DFT results

Q: What does DFT-r2SCAN give for monoclinic Ir2SrBa3O9 in C2/c?
A: The number of 5p electrons per barium atom in filled states is 5.9, the occupied Ba 5p band centre relative to the VBM is -12.22 eV, the number of 5d electrons per iridium atom in filled states is 6.3, the occupied Ir 5d band centre relative to the VBM is -4.63 eV, the number of 2p electrons per oxygen atom in filled states is 5.0 and the occupied O 2p band centre relative to the VBM is -3.39 eV.

Q: What does DFT-r2SCAN give for monoclinic AgY4SeS2 in P2/m?
A: The number of 4d electrons per silver atom in filled states is 9.7, the mean energy of the filled silver 4d states measured from the Fermi level is -5.61 eV, the number of 4d electrons per yttrium atom in filled states is 2.2, the mean energy of the filled yttrium 4d states measured from the Fermi level is -3.06 eV, the number of 4p electrons per selenium atom in filled states is 4.6 and the mean energy of the filled selenium 4p states measured from the Fermi level is -4.74 eV.

Task: estimate the DFT-r2SCAN result for TiPtCuGa in F-43m.
Answer: number of 3d electrons per titanium atom in filled states 2.9, mean energy of the filled titanium 3d states measured from the Fermi level -2.38 eV, number of 5d electrons per platinum atom in filled states 8.9, mean energy of the filled platinum 5d states measured from the Fermi level -4.30 eV, number of 3d electrons per copper atom in filled states 9.7 and mean energy of the filled copper 3d states measured from the Fermi level -3.30 eV

Q: What does DFT-r2SCAN give for orthorhombic CoEuAs2 in Cmcm?
A: The number of 5d electrons per europium atom in filled states is 1.9, the number of 4f electrons per europium atom in filled states is 6.8, the mean energy of the filled europium 4f states measured from the Fermi level is -0.44 eV, the number of 3d electrons per cobalt atom in filled states is 7.9, the mean energy of the filled cobalt 3d states measured from the Fermi level is -1.83 eV and the number of 4s electrons per arsenic atom in filled states is 1.6.

Task: estimate the DFT-r2SCAN result for tetragonal ZnIr2Mg2 in P4/mbm.
Answer: number of 5d electrons per iridium atom in filled states 8.5, mean energy of the filled iridium 5d states measured from the Fermi level -2.49 eV, number of 3d electrons per zinc atom in filled states 9.9 and mean energy of the filled zinc 3d states measured from the Fermi level -6.97 eV

Task: estimate the r2SCAN+U result for orthorhombic Ir2RuCoO8 in Cmmm.
Answer: number of 3d electrons per cobalt atom in filled states 7.1, mean energy of the filled cobalt 3d states measured from the Fermi level -3.25 eV, number of 4d electrons per ruthenium atom in filled states 5.8, mean energy of the filled ruthenium 4d states measured from the Fermi level -3.80 eV, number of 5d electrons per iridium atom in filled states 6.5 and mean energy of the filled iridium 5d states measured from the Fermi level -4.15 eV

Q: What does r2SCAN+rVV10 give for triclinic C20H24Cl4N2O4Pd in P-1?
A: The number of 2p electrons per carbon atom in filled states is 2.8, the occupied C 2p band centre relative to the VBM is -5.37 eV, the number of 2p electrons per oxygen atom in filled states is 4.8, the occupied O 2p band centre relative to the VBM is -4.98 eV, the number of 3p electrons per chlorine atom in filled states is 5.5 and the occupied Cl 3p band centre relative to the VBM is -2.14 eV.

Task: estimate the DFT-r2SCAN result for orthorhombic NiLa5Ge2 in Pbam.
Answer: number of 4s electrons per germanium atom in filled states 1.4, mean energy of the filled germanium 4s states measured from the Fermi level -7.75 eV, number of 4p electrons per germanium atom in filled states 3.0 and mean energy of the filled germanium 4p states measured from the Fermi level -1.57 eV

Task: estimate the r2SCAN+rVV10 result for triclinic C12H11BrO4 in P-1.
Answer: number of 4p electrons per bromine atom in filled states 5.1 and occupied Br 4p band centre relative to the VBM -2.51 eV

Task: estimate the DFT-r2SCAN result for cubic ZnCuPtMn in F-43m.
Answer: number of 3d electrons per zinc atom in filled states 10 and mean energy of the filled zinc 3d states measured from the Fermi level -7.63 eV

Q: What does DFT-r2SCAN give for monoclinic CaBaSbF7 in P21/c?
A: The number of 2p electrons per fluorine atom in filled states is 5.7 and the occupied F 2p band centre relative to the VBM is -2.93 eV.

Q: What does r2SCAN+rVV10 give for monoclinic C11H10BrNO2 in P21?
A: The number of 2p electrons per nitrogen atom in filled states is 3.6, the occupied N 2p band centre relative to the VBM is -5.36 eV, the number of 4p electrons per bromine atom in filled states is 5.1 and the occupied Br 4p band centre relative to the VBM is -1.02 eV.

Task: estimate the DFT-r2SCAN result for tetragonal Sn4GaPd3Y2 in P-4m2.
Answer: number of 4p electrons per gallium atom in filled states 2.2, mean energy of the filled gallium 4p states measured from the Fermi level -4.06 eV, number of 5s electrons per tin atom in filled states 1.3, mean energy of the filled tin 5s states measured from the Fermi level -8.11 eV, number of 5p electrons per tin atom in filled states 2.8 and mean energy of the filled tin 5p states measured from the Fermi level -3.42 eV

Task: estimate the r2SCAN+rVV10 result for Ca2ScZrBi4 in P2/m.
Answer: number of 6p electrons per bismuth atom in filled states 4.2 and mean energy of the filled bismuth 6p states measured from the Fermi level -1.80 eV

Q: What does DFT-r2SCAN give for triclinic Cd4Te4O14 in P-1?
A: The number of 4d electrons per cadmium atom in filled states is 9.9, the occupied Cd 4d band centre relative to the VBM is -6.05 eV, the number of 5s electrons per tellurium atom in filled states is 1.0, the occupied Te 5s band centre relative to the VBM is -8.69 eV, the number of 5p electrons per tellurium atom in filled states is 1.6 and the occupied Te 5p band centre relative to the VBM is -4.69 eV.

Task: estimate the DFT-r2SCAN result for tetragonal Ru5FeY2B2 in P4/mbm.
Answer: number of 2p electrons per boron atom in filled states 2.4 and mean energy of the filled boron 2p states measured from the Fermi level -3.63 eV

Task: estimate the r2SCAN+rVV10 result for orthorhombic CdK2Po2 in Ibam.
Answer: number of 3p electrons per potassium atom in filled states 6.0, occupied K 3p band centre relative to the VBM -13.97 eV, number of 4d electrons per cadmium atom in filled states 10, occupied Cd 4d band centre relative to the VBM -8.29 eV, number of 6p electrons per polonium atom in filled states 5.2 and occupied Po 6p band centre relative to the VBM -1.10 eV

Task: estimate the r2SCAN+rVV10 result for monoclinic NbInCsCl6 in C2/c.
Answer: number of 3p electrons per chlorine atom in filled states 5.4 and occupied Cl 3p band centre relative to the VBM -3.93 eV

Task: estimate the DFT-r2SCAN result for CaSeO4 in I41/amd.
Answer: number of 4p electrons per selenium atom in filled states 1.4, occupied Se 4p band centre relative to the VBM -5.18 eV, number of 2p electrons per oxygen atom in filled states 5.0 and occupied O 2p band centre relative to the VBM -1.99 eV

Q: What does DFT-r2SCAN give for rhombohedral Zn8Mg3Ca in R3m?
A: The number of 3d electrons per zinc atom in filled states is 10 and the mean energy of the filled zinc 3d states measured from the Fermi level is -7.83 eV.

Q: What does r2SCAN+rVV10 give for C14H19NO in Pc?
A: The number of 2p electrons per nitrogen atom in filled states is 3.8 and the occupied N 2p band centre relative to the VBM is -4.06 eV.

Task: estimate the DFT-r2SCAN result for tetragonal Pt8Mn2P in P4/mmm.
Answer: number of 3d electrons per manganese atom in filled states 5.5, mean energy of the filled manganese 3d states measured from the Fermi level -2.87 eV, number of 5d electrons per platinum atom in filled states 9.0, mean energy of the filled platinum 5d states measured from the Fermi level -3.51 eV, number of 3p electrons per phosphorus atom in filled states 3.5 and mean energy of the filled phosphorus 3p states measured from the Fermi level -6.34 eV

Q: What does DFT-r2SCAN give for tetragonal Rh4HfCa2As3 in P-4m2?
A: The number of 5d electrons per hafnium atom in filled states is 3.0, the mean energy of the filled hafnium 5d states measured from the Fermi level is -3.05 eV, the number of 4d electrons per rhodium atom in filled states is 8.4, the mean energy of the filled rhodium 4d states measured from the Fermi level is -2.89 eV, the number of 4s electrons per arsenic atom in filled states is 1.6 and the mean energy of the filled arsenic 4s states measured from the Fermi level is -12.15 eV.

Q: What does r2SCAN+U give for monoclinic NiZr4P6O24 in Pc?
A: The number of 3d electrons per nickel atom in filled states is 8.2, the occupied Ni 3d band centre relative to the VBM is -2.87 eV, the number of 4d electrons per zirconium atom in filled states is 1.7, the occupied Zr 4d band centre relative to the VBM is -3.86 eV, the number of 3p electrons per phosphorus atom in filled states is 1.0 and the occupied P 3p band centre relative to the VBM is -5.02 eV.

Q: What does DFT-r2SCAN give for BaNd2ZnS5 in I4/mcm?
A: The number of 5p electrons per barium atom in filled states is 6.0, the occupied Ba 5p band centre relative to the VBM is -12.43 eV, the number of 5d electrons per neodymium atom in filled states is 1.8, the number of 3d electrons per zinc atom in filled states is 10, the occupied Zn 3d band centre relative to the VBM is -6.58 eV and the number of 3p electrons per sulfur atom in filled states is 5.0.

Q: What does DFT-r2SCAN give for orthorhombic In2Ni4YLa in Pmm2?
A: The number of 3d electrons per nickel atom in filled states is 8.9, the mean energy of the filled nickel 3d states measured from the Fermi level is -1.80 eV, the number of 5s electrons per indium atom in filled states is 1.2, the mean energy of the filled indium 5s states measured from the Fermi level is -6.01 eV, the number of 5p electrons per indium atom in filled states is 2.3 and the mean energy of the filled indium 5p states measured from the Fermi level is -2.62 eV.

Q: What does DFT-r2SCAN give for Pt2Au in P-3m1?
A: The number of 5d electrons per platinum atom in filled states is 9.0, the mean energy of the filled platinum 5d states measured from the Fermi level is -3.02 eV, the number of 5d electrons per gold atom in filled states is 9.7 and the mean energy of the filled gold 5d states measured from the Fermi level is -4.29 eV.

Q: What does DFT-r2SCAN give for orthorhombic Zn2Ag2La3 in Immm?
A: The number of 3d electrons per zinc atom in filled states is 9.9 and the mean energy of the filled zinc 3d states measured from the Fermi level is -7.36 eV.

Task: estimate the DFT-r2SCAN result for rhombohedral GaZnIrSr in R3m.
Answer: number of 4p electrons per gallium atom in filled states 2.8 and mean energy of the filled gallium 4p states measured from the Fermi level -3.10 eV

Task: estimate the DFT-r2SCAN result for face-centered cubic Pd.
Answer: number of 4d electrons per palladium atom in filled states 9.2 and mean energy of the filled palladium 4d states measured from the Fermi level -2.60 eV

Task: estimate the DFT-r2SCAN result for orthorhombic Zn6Pt5La3 in Pmmn.
Answer: number of 3d electrons per zinc atom in filled states 10 and mean energy of the filled zinc 3d states measured from the Fermi level -7.42 eV

Q: What does DFT-r2SCAN give for ScIrPtIn in I-4m2?
A: The number of 3d electrons per scandium atom in filled states is 1.8, the mean energy of the filled scandium 3d states measured from the Fermi level is -2.91 eV, the number of 5d electrons per iridium atom in filled states is 8.2, the mean energy of the filled iridium 5d states measured from the Fermi level is -2.61 eV, the number of 5d electrons per platinum atom in filled states is 9.0 and the mean energy of the filled platinum 5d states measured from the Fermi level is -3.77 eV.